Calculated properties

the Nb2GeS (010) surface (Imm2, orthorhombic) (3.5 Å film) was studied in GGA-PBE, where its work function equals 4.71 eV.

Within r²SCAN+rVV10, the (110) surface of CoNiSi2 (P4/mmm) (11.8 Å film) is found to have a work function of 4.92 eV.

Within DFT-LDA, the Sc2YN3 (10-10) surface (P-3m1, trigonal) (8.4 Å film) is found to have a work function of 3.87 eV.

Within GGA-PBEsol, the WTa2Si6 (001) surface (C222, orthorhombic) (19.6 Å film) is found to have a work function of 4.11 eV.

Within GGA-PBEsol, the MoW3Ta (010) surface (Fmm2, orthorhombic) (9.0 Å film) is found to have a work function of 4.82 eV.

A (001) thin film of lead (Pb) (about 7 Å thick) was studied in BLYP, where its work function equals 3.66 eV.

Within GGA-PBE, the AuCoAs2S2 (100) surface (P2_1, monoclinic) (17.6 Å film) is found to have a work function of 4.88 eV.

Within GGA-PBE, the (11-20) surface of HfZrCN (P3m1) (9.6 Å film) is found to have a work function of 3.55 eV.

the Al3Cu2Ag (110) surface (P2/m, monoclinic) (9.5 Å film) was studied in GGA-PBEsol, where its work function equals 4.34 eV.

the tetragonal zirconium trialuminide (100) surface (6.0 Å film) was studied in GGA-PBE, where its work function equals 4.28 eV. Measurements on ZrAl3 (phase not stated) find a work function of 3.31 eV (1400 K, approximate).

A freestanding sheet of SnPbSeS2 was studied in SCAN (remark: doubtful), where its work function equals 6.62 eV.

Within DFT-LDA, the CoMnGe (11-20) surface (P6_3/mmc, hexagonal) (4.0 Å film) is found to have a work function of 4.47 eV.